DFT results

crystal, system, functional, remark, "homogeneous-switching coercive field from the path's steepest slope, forward [MV/cm]", "E_c,int from the path's maximum slope, backward direction [MV/cm]"
polar orthorhombic (Pca21) Hf0.25Zr0.75O2 with uncompensated vacancies on 1.56% of the O sites, "stress-free, one quasi-random Zr24Hf8O63 cell, uniform polarization reversal with the polar and spacer layers swapping roles", r2SCAN meta-GGA, the same calculation in r2SCAN+rVV10 missed its lab check; real films switch at far lower fields, 12.0, 9.8